Simulation summary

r²SCAN+rVV10 gives Cd$_{2}$HgTe$_{3}$ [Cc] a density of 6.45 g/cm³, an energy above competing phases of 4 meV/atom and a cohesive energy of 2.20 eV/atom.
DFT (r2SCAN) gives V$_{2}$Tl$_{3}$RbO$_{7}$ [P3m1] a magnetic moment of 0.0 μB/atom.